Simulation summary

| Crystal | System | Method | N↑ − N↓ summed over all Hf atoms [electrons] | N↑ − N↓ summed over all O atoms [electrons] |
|---|---|---|---|---|
| m-HfO2 | oxygen vacancy, charge +1, spin 1/2, on the O site with 3 Hf at a mean 2.08 Å, about C1 symmetry | HSE06 | 0.65 | 0.35 |